With PBEsol on HSE06 geometries, we obtain for the Ti_Mg–Li_Mg complex in magnesia [Fm-3m, no. 225] (q = 0, S = 1/2, approximate Cs symmetry) a net spin on all the Li atoms of 0.00 electrons, a net spin on all the Mg atoms of 0.02 electrons, a net spin on all the O atoms of 0.12 electrons and a net spin on all the Ti atoms of 0.85 electrons.